Simulation summary

With HSE06 (partly with r²SCAN force constants) + T-matrix and Boltzmann transport, we obtain for Zr(Ga) in GaAs (gallium arsenide) (charge +1, no free-carrier scattering) (remark: the same calculation in r2SCAN missed its lab check on dopants that give free carriers; the defect's scattering is probably a little low; from a small supercell, whose images affect the defect strongly) a lattice thermal conductivity at 300 K for a defect concentration of 1 × 10¹⁷ cm⁻³ of 46.1 W/m·K, a lattice component of the thermal conductivity at 300 K with 1 × 10¹⁸ defects per cm³ of 45.5 W/m·K, a κ_lat(300 K) at a defect concentration of 1×10¹⁹ cm⁻³ of 40.6 W/m·K, a phononic thermal conductivity at 300 K with 1 × 10²⁰ defects per cubic centimeter of 25.3 W/m·K and a 300 K lattice thermal conductivity at a defect density of 1E21 cm-3 of 10.1 W/m·K.

With HSE06 (partly with r²SCAN force constants) + T-matrix and Boltzmann transport, we obtain for Co(Al) in alpha-alumina (charge -1, 3 unpaired electrons, no free-carrier scattering, 1e20 defects/cm³, averaged over directions) (remark: the same calculation in r2SCAN missed its lab check on dopants that give free carriers; the defect's scattering is probably a little low; leaves out scattering by the defect's spin or reorientation) a lattice thermal conductivity κ_L at 300 K including only the force-constant perturbation of the defect of 35.0 W/m·K.